First-principles data

[LAK ΔSCF on r²SCAN geometries] underdense amorphous InGaZnO4 of density 5.53 g/cm³, O atom (neighbours Ga at 1.84 Å (which has 4 O), Ga at 1.85 Å (4 O), Zn at 2.05 Å (5 O); 3.44 Å from the defect) at an O vacancy (charge 0; the missing O was bonded to 2 In and 1 Ga; nearest metals In at 1.5 Å, In at 2.0 Å, Ga at 2.9 Å, Ga at 3.2 Å and In at 3.2 Å) (remark: not checked against measurements; a learned potential made the glass): O 1s core-level shift (CLS) from the mean O binding energy in the pristine film = -0.07 eV